DFT results

crystal & symmetry & system & theory & remark & result \\
\hline
β-Si$_3$N$_4$(0001) (Cl: 6.0 nm⁻², NH: 6.0 nm⁻²) & - & etch step (*N)2(*NH)SiCl + HF(g) + NH3(g) → (*N)2SiClF + *NH2 + NH3(g) (HF breaking the Si-N back bond (to *NH), with NH3 as the proton's relay), computational cell spanning 1.50 nm² in the surface plane & rev-vdW-DF2//r²SCAN+rVV10 & r2SCAN+rVV10 missed its lab check on barriers; other bonds change too; the path runs on past a lower adduct; the saddle may be that of another motion & activation barrier (from an intermediate) 2.54 eV; transition-state energy (relative to the separated reactants) 1.08 eV; reverse barrier (from an intermediate) 1.40 eV; overall barrier (largest rise from any state to a later one, desorption included) 2.70 eV \\
the reaction HCO* → CO* + H* on Si/Ti-terminated Ti5Si3(0001) & - & - & harmonic transition-state theory on RPBE//rev-vdW-DF2 & the program warned about an electronic state & log10 of the forward rate constant in s⁻¹ (200 °C) 5.2; log10 of the forward rate constant in s⁻¹ (300 °C) 6.7; log10 of the forward rate constant in s⁻¹ (400 °C) 7.7; log10 of the backward rate constant in s⁻¹ (300 °C, per site at unit coverages) 0.7 \\
alpha-alumina & R-3c, No. 167 & yttrium–vacancy complex (Y$_\text{Al}$–V$_\text{Al}$), charge 0, spin 1/2, about C1 symmetry, nucleus: O with 3 Al at 1.77 to 1.83 Å, 2.7 Å from the atom with the most spin & DD-PBE0 on HSE06 geometries & a lower, rearranged state exists & isotropic ¹⁷O hyperfine coupling a -4.03 MHz; axial ¹⁷O hyperfine coupling b (A∥ = a + 2b) -3.60 MHz; quadrupole coupling eQVzz/h of ¹⁷O 3.87 MHz; net spin on the atom (in its Voronoi cell) 0.018 electrons \\
H/Ge(001)-(2×1), H-covered everywhere but the reaction site & - & reaction H* + Br* → HBr(g) (recombinative desorption) at neighbouring atoms of two dimers in one row (Ge-H and Sn-Br), cell cross-section 2.56 nm² parallel to the surface & HSE06-D3(BJ)//r²SCAN+rVV10 with a ωB97M-V cluster correction & r2SCAN+rVV10 missed its lab check on barriers; no saddle was found & activation barrier 2.47 eV; overall barrier (largest rise from any state to a later one, desorption included) 2.47 eV \\
W$_5$Si$_3$ (pentatungsten trisilicide) & I4/mcm, No. 140 & structure type W$_5$Si$_3$, tensile axis ∥ [110], other σ$_{ij}$ = 0 & r2SCAN meta-GGA & - & strain energy (at 1% tensile strain) 1.8 meV/atom; strain energy (at 2.5% tensile strain) 10.9 meV/atom; strain energy (at 5% tensile strain) 40.2 meV/atom; strain energy (at 7.5% tensile strain) 82.6 meV/atom; strain energy (at 10% tensile strain) 133.9 meV/atom \\
gas-phase ligand exchange Rh(acac)(cod) + SiH3N(CH3)2 → Rh(N(CH3)2)(cod) + SiH3OC(CH3)(CHC(CH3)(O)) & - & acac: acetylacetonate, cod: 1,5-cyclooctadiene & PBE0-D3(BJ)//ωB97X-D3(BJ) & not checked against measurements & reaction enthalpy at 298 K 158.8 kJ/mol \\
TaSi2 & P6222 & Ca migration by the vacancy mechanism, on Si's site, paired with a vacancy of Si & r2SCAN meta-GGA & not checked against measurements; activation energies built on it missed their lab check & migration barrier (along [001]) 2.08 eV; upper bound on the migration barrier (in all three dimensions) 2.40 eV; top of the highest hop in which the guest moves (above the lowest guest-vacancy pair) 1.90 eV \\
cubic indium oxide & - & carbon–gallium complex (C$_\text{O}$–Ga$_\text{In}$), charge +3, spin 1/2, on the In site with 6 O at a mean 2.19 Å, about C1 symmetry, nucleus: In with 5 O at 2.09 to 2.31 Å, 3.4 Å from the atom with the most spin & r²SCAN on HSE06 geometries & probably depends on the cell's size; the isotropic part lacks core polarization & isotropic ¹¹⁵In hyperfine coupling a 251 MHz; axial ¹¹⁵In hyperfine coupling b (A∥ = a + 2b) 0.90 MHz \\
a-InGaZnO (In:Ga:Zn = 1:3:6) & - & O atom (bonded to 1 Ga and 3 Zn; 3.18 Å from the defect) at an O vacancy (charge +2; the missing O was bonded to 1 Ga and 3 Zn; nearest metals Zn at 2.3 Å, Zn at 2.5 Å, Zn at 2.6 Å, Ga at 2.8 Å and Zn at 3.2 Å) & r2SCAN meta-GGA & not checked against measurements; a learned potential made the glass; includes a lasting rearrangement of the glass; without the cell's charged background, about 0.2 eV higher per unit of positive charge; with the core hole its sign may differ & initial-state O 1s binding-energy shift (relative to its element's mean in the defect-free film) 0.37 eV; initial-state O 1s binding-energy shift (relative to the same atom without the defect) 0.12 eV \\
O interstitial in amorphous In-Zn-O (In:Zn = 5:1) & - & at a site where it rests at charge 0 as a peroxide ion, with O bonded to In at 2.31 Å, In at 2.36 Å, In at 2.42 Å, and O bonded to Zn at 2.06 Å, In at 2.20 Å, In at 2.39 Å & r2SCAN meta-GGA & a learned potential made the glass; not checked against measurements, and a related check on crystals missed; a single hole may be bound too weakly; one site in one model; a lower form of another sort isn't counted & transition level below conduction band (0/-1) -0.07 eV; transition level below conduction band (-1/-2) 0.50 eV \\
amorphous indium zinc oxide with an atomic In:Zn ratio of 2:1 & - & O atom (bonded to 3 In and 1 Zn; 3.09 Å from the defect) at interstitial H (charge -1; as H on metal; nearest metals In at 1.9 Å, In at 2.0 Å, Zn at 2.9 Å, In at 3.1 Å and In at 3.1 Å) & r2SCAN meta-GGA & such values missed their lab check; a learned potential made the glass; usually not the lowest form at this charge & quadrupole coupling C_Q of ¹⁷O -2.04 MHz; field-gradient asymmetry η 0.17 \\
clean Ru(0001) & - & one impact of a neutral 5 eV Cl atom, normal incidence, aimed 0.1 Å from the topmost Ru atom, impact parameters 0.10 Å to top-layer Ru and 1.48 Å to Ru lying 2.0 Å below the top, slab temperature 0 K & r²SCAN molecular dynamics & one trajectory, not a mean & greatest depth of the Cl (below the host's highest atom, negative above it) -1.61 Å; closest approach of the projectile to any Ru atom 1.66 Å; greatest recoil energy of any of the slab's Ru atoms 4.75 eV \\
Ge on Si's site near the interface of pseudomorphic Si0.75Ge0.25 on Si(001) & - & 3.4 Å deep on the Si side of interface 1, 4 Si bonds at the site & HSE06 hybrid DFT & one site in one model; shallow levels aren't counted & stable charge across the gap of Si0.75Ge0.25 0.00 e \\
La_Cu substitutional defect in amorphous Cu$_{50}$Zr$_{50}$ & - & mean across local environments, one per site & RPBE on r²SCAN geometries & not checked against measurements; a learned potential made the glass & substitution energy (against bulk La and bulk Cu) 1.61 eV \\
bare rutile SnO2(110) & - & ordered monolayer of the carboxylic acid C7H6O2 (R-COOH → RCOO* + H*, R = phenyl, H* on a surface anion), 2.33 molecules per nm², 1 per cell & rev-vdW-DF2 & not checked against measurements; sensitive to the slab's thickness & reaction energy per molecule (from the uncoated surface and the gas, negative if favourable) -2.68 eV; reaction energy per area (from the uncoated surface and the gas, negative if favourable) -6.2 eV/nm² \\
NbSi$_2$ (niobium disilicide) & P6$_2$22, No. 180 & Li impurity, Δμ$_i$ ≤ 0 and vacancy E$_f$ ≥ 0 as the only bounds on the rich limits, no limits from other compounds & r2SCAN meta-GGA & this method missed its lab check & equilibrium activation energy of diffusion by Si vacancies, from its most stable site (Nb-rich) 2.37 eV; equilibrium activation energy of diffusion by Si vacancies, from its most stable site (Si-rich) 3.26 eV \\
V_Si near the interface of HfO$_2$/SiO$_2$ on Si(110) & - & 0.6 Å into the Si from interface 4, the lower (110) face of Si against SiO2, at a site bonded to 1 O + 3 Si & TASK & one site in one model; one charge is only metastable; the defect moves or rebonds away from this site; includes a wider rearrangement of the stack; not converged with the cell's size; the same calculation in HSE06 missed its lab check & transition level above valence band of Si (+2/0) -0.06 eV; transition level above valence band of Si (+1/0) -0.17 eV; transition level above valence band of Si (0/-2) 1.23 eV; transition level above valence band of Si (-1/-2) 1.24 eV \\
otherwise clean InN(10-10) & - & reaction Al(CH3)2* + H* → AlCH3* + CH4(g) (elimination from an adsorbed fragment; the group's CH3 leaves with the other site's H) at two bonded surface atoms (In-H and N-Al(CH3)2), 1.61 nm² cell & rev-vdW-DF2//r²SCAN+rVV10 & not checked against measurements; the surface rearranged as it relaxed & desorption energy of the gaseous product 0.16 eV \\
cubic yttrium oxide & - & calcium–hafnium complex (Ca$_\text{Y}$–Hf$_\text{Y}$), minimum-energy configuration at every charge state & HSEsol & not checked against measurements & transition level above valence band (+1/0) 0.34 eV; pressure coefficient of the transition level's height above the valence band (+1/0) -7 meV/GPa; pressure coefficient of the transition level's depth below the conduction band (+1/0) 34 meV/GPa \\
slab model of the antipolar orthorhombic Pbca Hf$_{0.5}$Zr$_{0.5}$O$_2$ (211) surface (free-standing, 5 cation layers) & - & layered order with alternate Hf and Zr planes, 10.0 × 5.2 × 5.1 Å reference cell for indices, +3% biaxial lattice strain, no surface passivation & r²SCAN on r²SCAN+rVV10 geometries & not checked against measurements; it may have no barrier to the lower form; only metastable & surface energy (mean of both faces, relative to the equally strained crystal) 1.39 J/m2; energy relative to the bulk monoclinic (P21/c) phase without strain 515.8 meV per cation; magnitude of the difference between its faces' vacuum levels 0.08 eV \\
Al(iPr-amd)(CH3)2 adsorbed on Al-terminated Ni2Al3(10-11) & - & iPr-amd: N,N'-diisopropylacetamidinate & r²SCAN+rVV10//rev-vdW-DF2 & the same calculation in rev-vdW-DF2 missed its lab check on binding energies; some starts fell apart, so it may be short-lived & harmonic free energy of adsorption at 10 Pa (200 °C) -0.14 eV; harmonic free energy of adsorption at 10 Pa (300 °C) 0.22 eV; harmonic free energy of adsorption at 10 Pa (400 °C) 0.58 eV \\
gas-phase protolysis MoCp2Cl2 + HCOOH → Mo(HCOO)CpCl2 + CpH & - & - & PBE0-D3(BJ)//ωB97X-D3(BJ) & the same calculation in ωB97M-V missed its lab check on activation energies & activation enthalpy at 298 K (from separated reactants, triplet path) 101.9 kJ/mol \\
AuAl2 & Fm-3m & La on Al's site & r2SCAN meta-GGA & not checked against measurements & solution energy (against bulk La and bulk Al) 1.81 eV \\
reaction RhCp(CO)2* → Rh(CO)2* + (Cp)* on Rh(211) precovered with 7.9 NH per nm² & - & 1.78 nm² of surface per periodic cell & RPBE//rev-vdW-DF2 & an adsorbate's ring lies on the surface, and has nearly left its metal & activation barrier from the adsorbed reactant 0.41 eV \\
metathesis reaction SiHCl$_3$ + In(CH$_3$)$_3$ → SiCl$_3$CH$_3$ + InH(CH$_3$)$_2$ in the gas phase & - & - & transition-state theory with Eckart tunneling on PW6B95-D3(BJ)//ωB97X-D3(BJ) & not checked against measurements & log10 of the rate constant in cm³ molecule⁻¹ s⁻¹ (100 °C, high-pressure limit) -27.9; log10 of the rate constant in cm³ molecule⁻¹ s⁻¹ (200 °C, high-pressure limit) -25.4; log10 of the rate constant in cm³ molecule⁻¹ s⁻¹ (300 °C, high-pressure limit) -23.7; log10 of the rate constant in cm³ molecule⁻¹ s⁻¹ (400 °C, high-pressure limit) -22.4 \\
an O vacancy near the interface of SiO2 on the polar faces of GaN & - & 3.0 Å into the amorphous SiO2 from interface 1, the Ga face, (0001), of GaN against SiO2, total charge 0, reaction: among the atoms of Si-Si + HF, a step that breaks Ga-F, Si-Si and O-H and forms Ga-H, Si-F and Si-F & HSE06 hybrid DFT & one path at one site in one model; not checked against measurements & energy of the initial state relative to the neutral site alone and HF in the gas -0.97 eV; energy of the final state relative to the neutral site alone and HF in the gas -2.05 eV \\
Zn$_2$SiO$_4$ with an amorphous structure & - & reaction Si-O + HCl → Si-Cl + H-O of one molecule with one Si-O bond, single site picked for low TS energy, d(Si–O) = 1.65 Å, attacked Si coordination 4 O, leaving O coordination 1 Si + 3 Zn, angles to the bond at that O = 89°, 121°, 123° & PBE0-D3(BJ) on r²SCAN+rVV10 geometries & the same calculation in r2SCAN+rVV10 missed its lab check on reaction energies; a learned potential made the glass; other bonds change too; the search is unsure in glasses with a metal; the molecule splits at another bond first; the attacked bond doesn't fully break & reaction energy (from the free gas and the empty glass, negative if favourable) 0.67 eV \\
amorphous indium gallium oxide with an atomic In:Ga ratio of 2:1 & - & O atom (bonded to 4 In at 2.18 to 2.38 Å), defect-free, melt-quenched sample 4 & HSE06 on r²SCAN geometries & such values missed their lab check; a learned potential made the glass & quadrupole coupling C_Q of ¹⁷O -3.26 MHz \\
α-cristobalite SiO$_2$(101) at 4.9 OCH$_3$/nm² & - & etch step (*O)3Si(OCH3) + HF(g) → (*O)3SiF + CH3OH(g) (HF replacing OCH3), computational cell spanning 1.63 nm² in the surface plane & HSE06-D3(BJ)//r²SCAN+rVV10 & - & lowest unoccupied level of the slab (after the step, with any gaseous product gone, relative to vacuum) -0.60 eV \\
wurtzite gallium nitride & P6$_3$mc, No. 186 & calcium–hydrogen complex (Ca$_\text{Ga}$–H$_\text{i}$), charge 0, atom: N with 1 H at 1.02 Å, 3 Ga at 2.00 to 2.01 Å and 1 Ca at 2.28 Å, 1.0 Å from the defect & r2SCAN meta-GGA & - & Bader charge of N (ground state) -1.57 e; change in the Bader charge of N (from the perfect crystal) 0.04 e \\
PbZrO3 & Pbam & Li on Pb's site, on the 4g site with 4 O neighbours at a mean 2.50 Å, with the pure elements as reservoirs & r²SCAN with HSE06 band edges & not checked against measurements & formation energy with Fermi level in mid gap -1.20 eV; most stable charge with Fermi level in mid gap -1 e \\
anatase-type TiO$_2$ with Ti-site co-doping by 2 Ga and 1 W per 16 formula units & - & fully optimized lattice, most stable atomic arrangement found & DFT-LDA & the same calculation in r2SCAN+rVV10 missed its lab check; these methods wrongly put other TiO2 phases below rutile & energy relative to the rutile phase 9.9 meV per formula unit \\